Calculated properties

| formula | symmetry | case | method | minimum B-N distance [angstrom] | minimum B-Ta distance [angstrom] | distance from B to the nearest ideal Ta lattice site [angstrom] | site-to-site distance d for the B jump [angstrom] |
|---|---|---|---|---|---|---|---|
| TaN | P-6m2 | B migration by the interstitial mechanism, at rest B takes a site of N and pushes that atom out, at the highest saddle for diffusion in three dimensions, B next to 1 N and 2 Ta | DFT (r2SCAN) | 1.50 | 1.92 | 1.51 | 1.65 |